First-principles data

1. CaNiBN (P4/nmm): DFT (r2SCAN) shear modulus 80 GPa, Young's modulus 202 GPa
2. K6TlP3 (P1): r2SCAN+rVV10 formation energy -0.36 eV per atom
3. CuCr₂Se₄ (Fd3̄m): DFT (r2SCAN) density 5.75 g/cm³, energy above competing phases -40 meV/atom, cohesive energy 3.71 eV/atom, states at Fermi level 0.34 per eV per atom; vs observed: density 5.818 g/cm³ (spinel, ceramic, X-ray density)
4. Rb₂PtH₄ (I4/mmm): DFT (r2SCAN) theoretical band gap 2.90 eV
5. KTlPb2S3 (Pm): DFT (r2SCAN) density 5.86 g/cm³, cohesive energy 3.24 eV/atom
6. MgTiN₂ (R3̄m): DFT (r2SCAN) formation energy -1.56 eV per atom
7. Mg3WO6 (R-3): hybrid DFT (HSE06) theoretical least direct gap 4.91 eV
8. NaGaSeS (Cc): G0W0@r2SCAN, before the exciton theoretical band gap by G0W0, before the exciton 3.90 eV
9. CaWO₄ (F4̄3m): hybrid DFT (HSE06) magnetic moment 0.00 μB per atom
10. EuZn₂P₂ (P3̄m1): r2SCAN+rVV10 density 5.91 g/cm³, energy above competing phases -91 meV/atom, cohesive energy 3.44 eV/atom, states at Fermi level 0.15 per eV per atom
11. ZrTi₂Sn (P4₂/mmc), without spin polarization: DFT (r2SCAN) bulk modulus 115 GPa
12. AgBaF₆ (C2/m): DFT (r2SCAN) largest atomic moment 0.38 μB, magnetisation 0.00 T, lead of parallel spins over the best other order -9 meV per magnetic atom
13. RbNbO₂S (P4mm): r2SCAN+rVV10 magnetic moment 0.00 μB per atom
14. La₄NiMn₃O₁₂ (R3̄): r2SCAN+U volume 11.9 Å³ per atom
15. HfFeP (Pnma): DFT-PBE volume 13.7 Å³ per atom
16. ScTi₃B₅O (Cmcm): DFT (r2SCAN) largest atomic moment 0.06 μB, magnetisation 0.02 T, size of the spin polarisation at Fermi level 12 %
17. Li₂CuSb (F4̄3m): HSEsol volume 15.3 Å³ per atom
18. Hg₃S₂I₂ (R3̄m): DFT (r2SCAN) density 6.40 g/cm³, energy above competing phases 32 meV/atom, cohesive energy 1.68 eV/atom; vs observed: Hg3S2I2 (cubic): density 6.77 g/cm³ (X-ray density)
19. Ga₂ReO₆ (P4₂/mnm): DFT (r2SCAN) largest atomic moment 0.43 μB, magnetisation 0.00 T, lead of parallel spins over the best other order -40 meV per magnetic atom
20. KNaSeF6 (P312): r2SCAN+rVV10 formation energy -2.36 eV per atom
21. Y₂Te₃ (C2/m): r2SCAN+rVV10 volume 34.3 Å³ per atom
22. CrWO₄ (Cmmm): r2SCAN+U density 7.77 g/cm³, energy above competing phases -28 meV/atom
23. Sc₂TcO₅ (C2/m): hybrid DFT (HSE06) formation energy -2.91 eV per atom
24. double perovskite Sr₂InReO₆: DFT (r2SCAN) spin polarisation of a current along its best direction 0.0 %, largest altermagnetic splitting 0.00 eV, mean altermagnetic splitting 0.000 eV, lead of the best altermagnetic order over the best other -17.3 meV per magnetic atom
25. V₂NF (P2₁/c): DFT (r2SCAN) density 5.37 g/cm³, energy above competing phases 493 meV/atom, cohesive energy 5.15 eV/atom
26. V₂Si₂O₉ (P3̄m1): DFT-PBE formation energy -2.50 eV per atom
27. Li₁₁Mn₅SbO₁₈ (Cc): r2SCAN+U (remark: the magnetic order is undecided) largest atomic moment 2.63 μB, magnetisation 0.57 T
28. RbOH·2H₂O (I4mm): r2SCAN+rVV10 density 2.71 g/cm³, energy above competing phases 8 meV/atom, cohesive energy 3.59 eV/atom
29. LiSrAs (P6̄m2): HSEsol theoretical least direct gap 1.47 eV, density 4.00 g/cm³, energy above competing phases 95 meV/atom
30. Ni5Be3 (P4/mmm): DFT (r2SCAN) (remark: the magnetic order is undecided) magnetic moment 0.13 μB per atom
31. RhIn₃ (P4₂/mnm): DFT (r2SCAN) formation energy -0.39 eV per atom
32. KLaSiS₄ (P2₁): hybrid DFT (HSE06) theoretical least direct gap 3.81 eV